Within LDA on r2SCAN+rVV10 geometries, a short-circuited Rh(111)/Hf0.5Zr0.5O2(111)/Rh(111) capacitor with the film in the ferroelectric Pca2_1 phase (6 cation planes thick, ordered alloy, fcc Rh strained to fit the film, abrupt single-domain model, polarization counted from cubic fluorite, with 1/2 F added for each outermost cation at its top interface, polarized toward the top interface) (remark: the same calculation in HSE06 missed its lab check; rough, as the potential in the film isn't linear; the film became distorted at an interface) is found to have an electron barrier (interface that the polarization points away from) of 1.90 eV, an electron barrier (interface that the polarization points toward) of 2.13 eV, a hole barrier (interface that the polarization points away from) of 2.15 eV and a hole barrier (interface that the polarization points toward) of 1.92 eV.

Within DFT-r2SCAN, Bi migration by the vacancy mechanism in ScAl (Pm-3m) (starting from Bi on Sc's site and a vacancy of Sc, whose lowest pair has Bi moved to Al's site) (remark: this method missed its lab check; the whole cell distorts, so it may depend on the cell's size; may not be converged with the cell's size; an upper bound) is found to have an activation energy of diffusion at a fixed vacancy concentration of 0.85 eV.

Within DFT-PBEsol, the band of the antisymmetric C-H stretch of CH3 bonded to Si (6 modes per cell) at the reacting site after the step Hf-O-H* + SiMe3(NMe2) → Hf-O-SiMe3* + HNMe2 (earlier: HfCl4 binds at O-H and loses Cl as HCl, then H2O replaces the grafted group's Cl with OH, releasing HCl (three times)) on alpha-cristobalite SiO2 (101) surface carrying 4.9 × 10¹⁴ single silanols/cm² (1.6 nm² cell) (remark: not checked against measurements; another conformer than in r2SCAN+rVV10; a dipole slope is far from the other methods'; the product may have lower forms; rough, from few k-points) is found to have an infrared intensity (per cell, summed over both in-plane directions) of 330 km/mol.

Within collision-limit rate theory on ωB97M-V//ωB97X-D3(BJ), the metathesis reaction ScHBr2 + BH3 → ScH2Br + BH2Br in the gas phase (remark: not checked against measurements; no saddle was found, and the real rate may be far lower; the pair may be trapped as a complex) is found to have a log10 of an upper bound on the reaction probability per collision (100 °C, high-pressure limit) of -18.4, a log10 of an upper bound on the reaction probability per collision (200 °C, high-pressure limit) of -14.4, a log10 of an upper bound on the reaction probability per collision (300 °C, high-pressure limit) of -11.8 and a log10 of an upper bound on the reaction probability per collision (400 °C, high-pressure limit) of -9.9.

Within DFT-r2SCAN, a Si_B-S_N pair in boron nitride (F-43m) (in its lowest form at each charge) (remark: the pair may not be bound; not checked against measurements) is found to have a lowest principal value of the elastic dipole (positive if it expands the crystal) (charge +2, Fermi level at the valence band top) of 38.8 eV, a middle principal value of the elastic dipole (positive if it expands the crystal) (charge +2, Fermi level at the valence band top) of 43.0 eV and a highest principal value of the elastic dipole (positive if it expands the crystal) (charge +2, Fermi level at the valence band top) of 43.0 eV.

A Ga atom (bonded to 5 O at 1.84 to 2.03 Å) in amorphous Ga-Zn oxide (Ga:Zn = 5:1) (defect-free, quenched sample 4) was studied in r2SCAN with semicore states (remark: such values missed their lab check; a learned potential made the glass), where its quadrupole coupling C_Q of ⁷¹Ga equals -8.4 MHz.

Within r2SCAN+rVV10, a 6-atom Fe cluster on bare MgO(100) (unreacted with the surface) (remark: this method missed its lab check; the flat form isn't level) is found to have an energy of the heaped or upright form less the flat-lying form of -1.49 eV.

Within ωB97M-V/SMD//B3LYP-D4 with no outer waters, NiCl(H2O)5²⁺ (aq) (octahedral, doublet) (remark: spin-contaminated) is found to have a Wiberg bond order from Ni to Cl of 0.63, a lowest Wiberg bond order from Ni to water of 0.23 and a highest Wiberg bond order from Ni to water of 0.25.